Calculated properties

crystal & space group & case & experiment & theory & remark & mean electron mass [m_e] \\
\hline
Zn$_{2}$Na$_{2}$SiSe & P4mm & - & - & DFT-r2SCAN & - & 0.14 \\
CdPbSe$_{2}$ & R-3m & at 1 GPa & - & DFT-r2SCAN & - & 0.20 \\
PbFCl-type zirconium oxide sulfide & - & +1.5% (001) biaxial strain & - & DFT (LDA) & - & 0.41 \\
hafnium germanate (HfGeO$_{4}$) & P-42$_{1}$m & +1.2% (001) biaxial strain & - & revTPSS & - & 0.37 \\
strontium aluminum niobate (Sr$_{2}$AlNbO$_{6}$) & P4/mmm & cell parameters taken from Sr$_{2}$ScNbO$_{6}$ & - & DFT-r2SCAN & doubtful & 0.46 \\
GeSi4C5 & I-4m2 & - & - & DFT-PBE & doubtful & 0.30 \\
ordered CdHf$_{0.5}$Ti$_{0.5}$O$_{3}$ & I4/m & - & - & vdW-DF-cx & - & 0.29 \\
RbLiSn2Cl6 & P4/mmm & at 3 GPa & - & RPBE & - & 0.18 \\
ordered Mg$_{0.8}$Zn$_{0.2}$O & I4/m & +2% (001) biaxial strain & - & DFT-PBEsol & - & 0.31 \\
yavapaiite-type BaGeP2O8 & C2/m & -2% uniaxial strain along [100] & - & DFT-PBE & - & 0.64 \\
ordered In$_{0.4}$Al$_{0.6}$As & C2 & +2% biaxial (001) strain at constant perpendicular cell length & - & DFT-PBE & - & 0.04 \\
Ga3Al2P5 & I-4m2 & - & - & LAK & - & 0.35 \\
Ge3SSeTe & P3m1 & - & - & DFT (LDA) & - & 0.32 \\
chalcopyrite zinc germanium diphosphide & I-42d & - & - & DFT-PBE & doubtful & 0.22 \\
AlScLa$_{2}$O$_{6}$ & P-6m2 & - & - & DFT-PBEsol & - & 1.00 \\
CdS & P63mc & +0.5% biaxial strain in the (10-10) plane & unstrained CdS (wurtzite, zincblende): electron mass = 0.21 m_e (300 K) & DFT-PBE & - & 0.12 \\